Simulation summary

formula; case; functional; remark; result
V_O + 2 F near the a-HfO2/a-In3GaZn2O8 interface; depth in a-HfO2 = 0.1 Å, relative to interface 1; HISS; "one site in one model; the glass itself may hold the carrier; the same calculation in HSE06 missed its lab check"; (+1/0) charge transition level above the a-In3GaZn2O8 VBM 0.86 eV
W-on-In substitutional defect near the amorphous Al2O3/amorphous In3GaZn2O8 heterointerface; depth in a-In3GaZn2O8 = 2.5 Å, relative to interface 1; HISS; "one site in one model; the glass itself may hold the carrier; the same calculation in HSE06 missed its lab check"; (+3/+2) charge transition level above the a-In3GaZn2O8 VBM 2.87 eV